Calculated properties

IrRh(001) surface in Pmmn, no. 59, 10.8 Å film by r²SCAN+SOC -> WF 4.5 eV
Cu2Sb-type MnAlGe in P4/nmm, Zn substituting for Ge, 1 in 8 by HSE06 -> D(E) averaged from about 0.4 eV below to about 0.4 eV above E_F 0.270 states/eV per atom, spin polarization around the Fermi energy -14.63 %, net μ_spin per cell 28.52 Bohr magnetons, maximum local spin moment 3.880 Bohr magnetons
Mg2Pd in I41/amd, neutral Pd vacancy, 48-atom cell by r²SCAN+SOC -> D(E) averaged from about 0.4 eV below to about 0.4 eV above E_F 0.379 states/eV per atom
ZnHg3Te4 in P-43m, no. 215 by r2SCAN -> volume per atom 34 Å³ per atom
Cu2MoSe4 in P-42m, no. 111, nanosheet, 2 layers by HSE06 -> ionization energy 5.8 eV
cadmium silicon phosphide chalcopyrite by HISS -> conduction-band effective mass 0.32 m_0
ScVSb in Pnma, no. 62 by MACE-MPA-0 (machine-learned potential) -> enthalpy of formation -0.5 eV/atom
KFeAs in P4/nmm, Co substituting for Fe, 1 in 8 by PBEsol -> substitution energy -0.4 eV